Calculated properties

Within r2SCAN+rVV10, a free-standing (010) film of 6 cation layers cut from polar orthorhombic (Pca21) HfO2 (polar axis c, with 2 × (O added as a peroxide) on each face per 26 Å² cell) (remark: the same calculation in HSE06 missed its lab check; the k-mesh can miss a band edge) is found to have a depth of the bulk valence band maximum below the higher of the two surface vacuum levels of 9.55 eV and an ionisation potential from the bulk valence band maximum at the lower-vacuum-level face of 8.25 eV.

a freestanding ZrO2 membrane with (111) faces and 3 cation layers, derived from the cubic Fm-3m polymorph (unpassivated, symmetry enforced) was studied in HSE06 on r2SCAN+rVV10 geometries (remark: not checked against measurements; keeps its phase only while its symmetry is held; the k-mesh can miss a band edge), where its ionisation potential averaged over the two faces equals 7.86 eV, its depth of the conduction band minimum below the vacuum level, averaged over both faces equals 2.60 eV and its calculated VBM–CBM gap (counting any surface states) equals 5.26 eV.

a slab model of the tetragonal Hf0.5Zr0.5O2 (110) surface (P42/nmc, free-standing, 8 cation layers) (indexed on a 3.6 × 3.6 × 5.2 Å cell, Hf and Zr in alternate planes, in-plane lattice relaxed, with areas as cut, bare) was studied in HSE06 on r2SCAN+rVV10 geometries (remark: not checked against measurements; the k-mesh can miss a band edge), where its ionisation potential averaged over the two faces equals 8.37 eV, its depth of the conduction band minimum below the vacuum level, averaged over both faces equals 3.24 eV and its calculated VBM–CBM gap (counting any surface states) equals 5.13 eV.